{"formula": "Se-site Ni in free-standing 2H-MoSe2 single layer", "xc": "r2SCAN+rVV10", "remark": "such values missed their lab check", "transition level ε(−1/−2) measured from the VBM [eV]": 2.28, "transition level ε(−1/−2) measured down from the CBM [eV]": -0.71, "(-1/-2) charge transition level relative to the vacuum level [eV]": -3.30}
{"formula": "4H-silicon carbide", "case": "Li replacing C, at the 2a Wyckoff position with 4 Si nearest neighbours, average distance 1.89 Å", "xc": "r2SCAN with HSE06 band edges", "remark": "such peaks were too low in GaN", "PL peak position for radiative hole capture by the +1 charge state [eV]": 1.04}
{"formula": "a-In-Ga-Zn-O (In:Ga:Zn = 1:3:6) containing an H_i defect", "case": "sample #4 (154 atoms), Fermi level at the CBM, relative to ½H2", "xc": "HISS", "remark": "a learned potential made the glass; the activation energy is too high, to judge by measurements", "formation plus migration energy for long-range diffusion, from the lowest-energy site, charge state +1 [eV]": 0.78}
{"formula": "tetragonal PbTiO3", "sg": "P4mm", "case": "Si on Pb's site, in the growth that favours it most, with chemical potentials relative to the elements of -3.77 eV for Si and 0 eV for Pb", "xc": "r2SCAN with HSE06 band edges", "remark": "not checked against measurements", "formation energy at the VBM for charge state +2 [eV]": -0.65, "formation energy with the Fermi level at midgap [eV]": 2.41}